DFT results

BiSeBr, neutral Se vacancy (V_{Se}) in a sheet, 36-site supercell, all Δμ = 0 relative to the elemental phases
functional: GGA-PBEsol
formation energy: 1.84 eV

tetragonal Ba₂Fe₂OSe₂F₂ in I4/mmm, (100) surface plane, 6.2 Å thin film
functional: r²SCAN
magnetic moment: 0.89 μB per atom